Simulation summary

1. thermal ALD of Rh on Rh(111) from [RhCl(CO)2]2, then AlH3(N(CH3)3), doses: 10 Pa for 2 s then 100 Pa for 10 s, with 5 s purges: a mean-field microkinetic model on rev-vdW-DF2 (worse than guessing on published processes) (remark: this model missed its lab check; the model has no sink for the precursor's carbon, so any that stays limits growth; some by-products' volatility is assumed; saturation is unsure, as dense layers rebuild the surface; by-products leave only because the model's crowding weakens their binding; growth, off the film's composition, with solid RhAl favoured; the co-reactant alone keeps depositing its own metal; the outcome rests on a by-product's vapour pressure, which is very unsure) net Rh growth per cycle (200 °C) 10 atoms/nm²